Calculated properties

[HSE06] barium tungsten oxide in C2/c, Ge substituting for O (GeO), 1 out of 16: computed largest E_g near the Fermi energy = 2.002 eV, computed energy gap between occupied and unoccupied states = 1.843 eV
[r2SCAN] Mn₂Rh₃Ge (manganese rhodium germanide), film, in (010) orientation,, ≈13-Å-thick layer with the outermost Mn substituted by Cr, indices in the ordered crystal's lattice basis: net magnetic moment μ = 1.45 μB per atom